Computed values

Crystal, Space group, Case, Functional, Electron affinity [eV], experimental value
LiNO3(0001) surface, R-3c, "terminated by half a layer of Li, with NO3 beneath, from the bulk band edges", HSE06, 2.5, -
KTl2MoF6(110) surface, Fm-3m, "terminated by 2 F, with KTl2MoF2 beneath, from the bulk band edges", r²SCAN+U, 2.6, -
SiO2(110) surface, Fd-3m, "terminated by half a layer of O, with SiO beneath, from the bulk band edges", HSE06, 4.1, "SiO2 (amorphous): electron affinity = 0.9 eV (300 K, approximate)"
CsTa3O6(SeO3)2(10-12) surface, P-3m1, "O-terminated, with O and Se beneath, from the bulk band edges", r2SCAN, 4.7, -
Ba3Al3P5, R-3c, "(0001) surface, ending in 3 Ba over 3 P, from the bulk band edges", r²SCAN+rVV10, 1.9, -
cubic Ag2O(221) surface, -, "terminated by half a layer of Ag, with O beneath, from the bulk band edges", r2SCAN, 4.9, -
Bi4GeTe7(0001) surface, P-3m1, "Te-terminated, with Bi, Te and Ge beneath, from the bulk band edges", HSE06, 4.2, -
Rb3Cu2Cl7(010) surface, Ccce, "Cl-terminated, with Rb beneath, from the bulk band edges", HSE06, 3.6, -
TiGe2O6(100) surface, C2/c, "terminated by 2 O, with Ge beneath, from the bulk band edges", r2SCAN, 4.5, -
TiGeO4, I-4m2, "(100) surface, ending in TiGeO4 over TiGeO4, from the bulk band edges", r2SCAN, 4.6, -
wurtzite ZnS, P63mc, "(11-20) surface, ending in ZnS over ZnS, from the bulk band edges", HSE06, 3.3, ZnS (phase not stated): electron affinity = 3.9 eV (300 K)
CaBiVO5(001) surface, Pbca, "O-terminated, with O beneath, from the bulk band edges", HSE06, 3.1, -
SrCoF5(110) surface, C2/c, "F-terminated, with F and Sr beneath, from the bulk band edges", HSE06, 5.3, -
RbGdS2(10-11) surface, R-3m, "terminated by half a layer of Rb, with S beneath, from the bulk band edges", HSE06, 1.7, -
BaMn2Bi2(101) surface, I4/mmm, "terminated by half a layer of Ba, with Mn beneath, from the bulk band edges", HSE06, 2.0, -
AgBi3S5, C2/m, "(010) surface, ending in AgBi3S5 over AgBi3S5, from the bulk band edges", r2SCAN, 4.2, -